TASK on r²SCAN geometries gives SnO2 (P42/mnm) with Br on 3.12% of the O sites (1.7×10²¹ cm⁻³) (periodic array of neutral dopants, at the undoped r2SCAN lattice, site symmetry m, no spin-orbit coupling) (remark: not checked against measurements; another form is close in energy, and other methods may prefer it) a Fermi level position above the CBM of 1.457 eV. TASK on r²SCAN geometries predicts that Te-doped 3C-SiC (F-43m, 4.5×10²⁰ cm⁻³, 0.926% of Si sites substituted) (periodic array of neutral dopants, at the undoped r2SCAN lattice, no spin-orbit coupling) (remark: not checked against measurements) has a Fermi level position above the conduction band edge of the undoped host in the rigid-band approximation (RBA) at the same electron count of 0.501 eV and a D(E_F) for rigid bands of the pure host at matched electron density of 2.9e+21 per eV per cm³. r2SCAN gives Si (Fd-3m) with Bi on 1.85% of the Si sites (9.2×10²⁰ cm⁻³) (periodic array of neutral dopants, at the undoped r2SCAN lattice, no spin-orbit coupling) (remark: not checked against measurements) a Fermi level position above the conduction band edge of the undoped host in the rigid-band approximation (RBA) at the same electron count of 0.260 eV and a D(E_F) for rigid bands of the pure host at matched electron density of 6.4e+21 per eV per cm³. LAK on r²SCAN geometries predicts that cubic SiC (3C, F-43m) with 3.12% of the silicon atoms replaced by antimony (1.5×10²¹ cm⁻³) (periodic array of neutral dopants, at the undoped r2SCAN lattice, no spin-orbit coupling) (remark: not checked against measurements) has a Fermi level position above the CBM of 0.623 eV. HSE06 on r²SCAN geometries gives La-doped ZnO (P63mc, 2.78% of Zn sites substituted, 1.2×10²¹ cm⁻³) (periodic array of neutral dopants, at the undoped r2SCAN lattice, no spin-orbit coupling) (remark: not checked against measurements) a Fermi level position above the conduction band edge of the undoped host in the rigid-band approximation (RBA) at the same electron count of 1.175 eV and a D(E_F) for rigid bands of the pure host at matched electron density of 1.9e+21 per eV per cm³. TASK on r²SCAN geometries predicts that SiGe:Sb (F-43m, N_Sb = 2.2×10²⁰ cm⁻³, 0.926% of Si sites) (ordered alloy, periodic array of neutral dopants, at the undoped r2SCAN lattice, no spin-orbit coupling) (remark: not checked against measurements) has a Fermi level position above the conduction band edge of the undoped host in the rigid-band approximation (RBA) at the same electron count of 0.104 eV and a D(E_F) for rigid bands of the pure host at matched electron density of 3.1e+21 per eV per cm³. LAK on r²SCAN geometries predicts that heavily As-doped Si₃Ge (P-4m2) with 6.25% substitution on the Ge sublattice (7.5×10²⁰ cm⁻³) (ordered alloy, periodic array of neutral dopants, at the undoped r2SCAN lattice, no spin-orbit coupling) (remark: not checked against measurements) has a Fermi level position above the conduction band edge of the undoped host in the rigid-band approximation (RBA) at the same electron count of 0.365 eV and a D(E_F) for rigid bands of the pure host at matched electron density of 4.4e+21 per eV per cm³. TASK on r²SCAN geometries predicts that bulk SnO₂ (P42/mnm) in which Nb substitutes for 4.17 mol% of the Sn (dopant density 1.1×10²¹ cm⁻³) (periodic array of neutral dopants, at the undoped r2SCAN lattice, no spin-orbit coupling) (remark: not checked against measurements; dopant states pin the Fermi level, so the carrier count is an estimate) has a Fermi level position above the conduction band edge of the undoped host in the rigid-band approximation (RBA) at the same electron count of 0.275 eV and a D(E_F) for rigid bands of the pure host at matched electron density of 5.3e+20 per eV per cm³. r2SCAN predicts that InAs:Sn (F-43m, N_Sn = 5.6×10²⁰ cm⁻³, 3.12% of In sites) (periodic array of neutral dopants, at the undoped r2SCAN+rVV10 lattice, no spin-orbit coupling) (remark: not checked against measurements) has a Fermi level position above the conduction band edge of the undoped host in the rigid-band approximation (RBA) at the same electron count of 1.313 eV and a D(E_F) for rigid bands of the pure host at matched electron density of 3.1e+21 per eV per cm³. LAK on r²SCAN geometries gives heavily tin-doped β-Ga₂O₃ (C2/m) with dopants occupying 8.33% of the gallium sites (3.2×10²¹ atoms/cm³) (periodic array of neutral dopants, site beside 6 O, at the undoped r2SCAN lattice, site symmetry m, no spin-orbit coupling) (remark: not checked against measurements) a Fermi level position above the conduction band edge of the undoped host in the rigid-band approximation (RBA) at the same electron count of 1.880 eV and a D(E_F) for rigid bands of the pure host at matched electron density of 3.6e+21 per eV per cm³. LAK on r²SCAN geometries gives InGaZnO₄ in the R3m structure with 11.1% Ge occupancy of the In positions (dopant density 1.4×10²¹ cm⁻³) (crystal with Ga and Zn in separate layers, periodic array of neutral dopants, at the undoped r2SCAN lattice, no spin-orbit coupling) (remark: not checked against measurements) a Fermi level position above the CBM of 1.311 eV. HSE06 on r²SCAN geometries predicts that bulk SnO₂ (P42/mnm) in which Cl substitutes for 2.08 mol% of the O (dopant density 1.1×10²¹ cm⁻³) (periodic array of neutral dopants, at the undoped r2SCAN lattice, site symmetry mm2, no spin-orbit coupling) (remark: not checked against measurements; another form is close in energy, and other methods may prefer it) has a Fermi level referenced to the CBM in the charged, jellium-compensated undoped cell with as many conduction electrons of 1.356 eV. TASK on r²SCAN geometries predicts that In2O3 (Ia-3) with Cl on 4.17% of the O sites (1.9×10²¹ cm⁻³) (periodic array of neutral dopants, at the undoped r2SCAN lattice, no spin-orbit coupling) (remark: not checked against measurements) has a Fermi level position above the CBM of 1.584 eV. TASK on r²SCAN geometries gives InGaZnO4 (R3m) with F on 6.25% of the O sites (3.1×10²¹ cm⁻³) (crystal with Ga and Zn in separate layers, periodic array of neutral dopants, site beside 1 Ga and 3 Zn, at the undoped r2SCAN lattice, site symmetry 3m, no spin-orbit coupling) (remark: not checked against measurements; another form is close in energy, and other methods may prefer it) a Fermi level position above the conduction band edge of the undoped host in the rigid-band approximation (RBA) at the same electron count of 1.899 eV and a D(E_F) for rigid bands of the pure host at matched electron density of 3.3e+21 per eV per cm³. TASK on r²SCAN geometries predicts that InGaZnO₄ in the R3m structure with 11.1% Si occupancy of the Zn positions (dopant density 1.4×10²¹ cm⁻³) (crystal with Ga and Zn in separate layers, periodic array of neutral dopants, at the undoped r2SCAN lattice, no spin-orbit coupling) (remark: not checked against measurements) has a Fermi level position above the conduction band edge of the undoped host in the rigid-band approximation (RBA) at the same electron count of 1.793 eV and a D(E_F) for rigid bands of the pure host at matched electron density of 3.1e+21 per eV per cm³. LAK on r²SCAN geometries gives heavily Te-doped Si₃Ge (P-4m2) with 6.25% substitution on the Ge sublattice (7.5×10²⁰ cm⁻³) (ordered alloy, periodic array of neutral dopants, at the undoped r2SCAN lattice, no spin-orbit coupling) (remark: not checked against measurements; the sampled k-points may miss some valleys) a Fermi level referenced to the CBM in the charged, jellium-compensated undoped cell with as many conduction electrons of 0.492 eV. LAK on r²SCAN geometries predicts that rhombohedral (R3m) InGaZnO₄ in which 4% of the In is replaced by Si ([Si] = 4.9×10²⁰ cm⁻³) (crystal with Ga and Zn in separate layers, periodic array of neutral dopants, at the undoped r2SCAN lattice, no spin-orbit coupling) (remark: not checked against measurements) has a Fermi level position above the conduction band edge of the undoped host in the rigid-band approximation (RBA) at the same electron count of 0.762 eV and a D(E_F) for rigid bands of the pure host at matched electron density of 1.2e+21 per eV per cm³. TASK on r²SCAN geometries predicts that Si3Ge (P-4m2) with P on 2.08% of the Ge sites (2.5×10²⁰ cm⁻³) (ordered alloy, periodic array of neutral dopants, at the undoped r2SCAN lattice, no spin-orbit coupling) (remark: not checked against measurements; the sampled k-points may miss some valleys) has a Fermi level position above the CBM of 0.294 eV. LAK on r²SCAN geometries predicts that InGaZnO₄ in the R3m structure with 25% Ti occupancy of the Ga positions (dopant density 3.1×10²¹ cm⁻³) (crystal with Ga and Zn in separate layers, periodic array of neutral dopants, at the undoped r2SCAN lattice, no spin-orbit coupling) (remark: not checked against measurements; dopant states pin the Fermi level, so the carrier count is an estimate) has a Fermi level position above the CBM of 1.368 eV. TASK on r²SCAN geometries gives the 4H polytype of SiC (P6₃mc) with antimony substituted for 6.25% of its silicon atoms (3.0×10²¹ dopants per cm³) (periodic array of neutral dopants, site beside 4 C (quasi-cubic), at the undoped r2SCAN lattice, site symmetry 3m, no spin-orbit coupling) (remark: not checked against measurements; another form is close in energy, and other methods may prefer it) a Fermi level position above the conduction band edge of the undoped host in the rigid-band approximation (RBA) at the same electron count of 0.608 eV and a D(E_F) for rigid bands of the pure host at matched electron density of 1.1e+22 per eV per cm³. TASK on r²SCAN geometries gives InGaZnO4 (R3m) with La on 25% of the Zn sites (3.1×10²¹ cm⁻³) (crystal with Ga and Zn in separate layers, periodic array of neutral dopants, at the undoped r2SCAN lattice, no spin-orbit coupling) (remark: not checked against measurements) a Fermi level referenced to the CBM in the charged, jellium-compensated undoped cell with as many conduction electrons of 1.933 eV. LAK on r²SCAN geometries gives ZnO (space group P6_3mc) doped with 5.9×10²⁰ cm⁻³ of Hf replacing 1.39% of the Zn atoms (periodic array of neutral dopants, at the undoped r2SCAN lattice, no spin-orbit coupling) (remark: not checked against measurements) a Fermi level position above the conduction band edge of the undoped host in the rigid-band approximation (RBA) at the same electron count of 1.181 eV and a D(E_F) for rigid bands of the pure host at matched electron density of 2e+21 per eV per cm³. TASK on r²SCAN geometries predicts that InGaZnO₄ in the R3m structure with 11.1% Ti occupancy of the In positions (dopant density 1.4×10²¹ cm⁻³) (crystal with Ga and Zn in separate layers, periodic array of neutral dopants, at the undoped r2SCAN lattice, no spin-orbit coupling) (remark: not checked against measurements; dopant states pin the Fermi level, so the carrier count is an estimate) has a Fermi level position above the conduction band edge of the undoped host in the rigid-band approximation (RBA) at the same electron count of 0.564 eV and a D(E_F) for rigid bands of the pure host at matched electron density of 9.9e+20 per eV per cm³. r2SCAN gives the 4H polytype of SiC (P6₃mc) with phosphorus substituted for 2.78% of its carbon atoms (1.3×10²¹ dopants per cm³) (periodic array of neutral dopants, site beside 4 Si (hexagonal), at the undoped r2SCAN lattice, site symmetry 3m, no spin-orbit coupling) (remark: not checked against measurements; another form is close in energy, and other methods may prefer it) a Fermi level position above the CBM of 0.346 eV.